Calculated properties

[PBEsol ΔSCF on r2SCAN+rVV10 geometries] bare Co(0001) surface, surface Co atom (bonded to 9 Co, and to C of the adsorbate; 0.1 Å above the adsorbate-free surface's top heavy atom; one of 2 alike) beside reacted AlEt3 (split into C4H10Al (on Co) and C2H5 (on Co)), adsorbate coverage of 1.19 per nm² (remark: its lab check passed, but had no case like this; its calibration, in a metal, may not carry over; other products may be lower; about the mean of a spin-split line): core-level Co 2p3/2 binding energy (from the Fermi level, calibrated to one measured line) = 778.22 eV
[PBEsol ΔSCF on r2SCAN+rVV10 geometries] (111)-oriented CoSi2 with a bare surface ending in the atomic planes Si, Co, Si, surface Co atom (bonded to 7 Si, and to Al of the adsorbate; 0.6 Å below the adsorbate-free surface's top heavy atom) beside intact adsorbed AlCl3, adsorbate coverage of 0.91 per nm² (remark: its lab check passed, but had no case like this; its calibration, in a metal, may not carry over): core-level Co 2p3/2 binding energy (from the Fermi level, calibrated to one measured line) = 778.75 eV